DFT results

We ran DFT-r2SCAN on Cs4MgBi2 [P21/c, No. 14] and found that its ΔHf is -0.51 eV/atom.
We ran r2SCAN+DMFT at 600 K with a fixed double counting on V7Fe17Ga8 [I4mm, No. 107] (double counting: fixed, bands: r2scan, kelvin: 600) and found that its relative resistivity variation (assumed scattering rate 1/τ → 0.1/τ) is 38 % and its electronic thermal conductivity κe in the paramagnetic state at 600 K from DMFT is 3.2 W/mK.
We ran DFT-r2SCAN on Sc4TiGe2Nb2N10 [P-3m1, No. 164] and found that its ΔHf is -1.43 eV/atom.
When Ba2In2O4(O2) [Amm2, No. 38] is calculated with DFT-r2SCAN, the calculated smallest valence-to-conduction band separation at the same k-point is 2.35 eV.
When a (021)-oriented surface of SrAuAl4 [Cmcm, No. 63] is calculated with DFT-r2SCAN, the WF is 3.14 eV.
We ran DFT-r2SCAN on Li4Au2InSn [I-42d, No. 122] and found that its calculated density is 8.00 g/cm3, its energy relative to the most stable decomposition products is 0 meV/atom, its E_coh is 2.89 eV/atom and its D(EF) is 0.27 per eV per atom.
When a (100)-oriented surface of LaLu(BO3)2 [P-1, No. 2] is calculated with DFT-r2SCAN, the E_surf is 0.71 J m⁻².
We ran r2SCAN+rVV10 on a (30-32)-oriented surface of MgAuGa [P-62m, No. 189] and found that its E_surf is 1.08 J m⁻².